Calculated properties

We ran r2SCAN ΔSCF on r2SCAN+rVV10 geometries on a surface Cu atom (bonded to 8 Cu, and to N and Si of the adsorbate; level with the adsorbate-free surface's top heavy atom) beside reacted trisilylamine (split into H8NSi3 (on Cu) and H (on Cu)) on bare Cu(100) slab (θ = 0.99 nm⁻²) (remark: its lab check passed, but had no case like this; other products may be lower) and found that its Cu 2p3/2 core-level binding energy relative to EF (calibrated against one experimental peak) is 932.76 eV, its ΔEB(Cu 2p3/2) relative to the substrate line is -0.05 eV, its initial-state contribution to the Cu 2p3/2 core-level shift relative to the substrate peak is -0.18 eV and its final-state contribution to the Cu 2p3/2 core-level shift relative to the substrate peak is 0.13 eV.